Cd1 F6 K1 Tl1 in P312 by DFT (r2SCAN) → valence-band hole effective mass within the ab plane 7.2 m_e
As2 Au2 F12 Se6 in P1̄ by r2SCAN+rVV10 → hole mass 16° off the a-axis 3.0 m_e, hole mass 13° off [11̄0] 11 m_e
RbSbS2 in P-1 by r2SCAN+rVV10 → hole effective mass mh* at 16° from the (001) normal 2.6 m_e, hole mass mh at 25° off the b-axis 7.2 m_e, hole mass 7° off the a-axis 11 m_e
Ag1 Cl4 Cs1 Mn1 in P2₁/m by r2SCAN+U+rVV10 → hole effective mass along the b axis 0.93 m_e